DFT results

Within r2SCAN shifted to the HSE06 gap, PtY$_2$SrO$_6$ in P2$_1$/c is found to have a refractive index at 589 nm (perpendicular to the ab plane) of 2.11, a refractive index at 589 nm (along a) of 2.13 and a refractive index at 589 nm (along b) of 2.14.
Within r2SCAN shifted to the HSE06 gap, Sr$_7$O$_{13}$B$_4$ in C2/c is found to have a refractive index at 589 nm (at 39° from a) of 1.73, a refractive index at 589 nm (at 39° from c) of 1.73 and a refractive index at 589 nm (along b) of 1.74.
Tl2CaPaTe4 in P2/m was studied in r2SCAN+rVV10 shifted to the HSE06 gap, where its refractive index at 589 nm (along b) equals 2.52, its refractive index at 589 nm (at 29° from a) equals 3.10 and its refractive index at 589 nm (at 11° from c) equals 3.26.
HfP$_2$O$_7$ in Pnnm was studied in r2SCAN shifted to the HSE06 gap, where its refractive index at 589 nm (along a) equals 1.58, its refractive index at 589 nm (along b) equals 1.59 and its refractive index at 589 nm (along c) equals 1.60.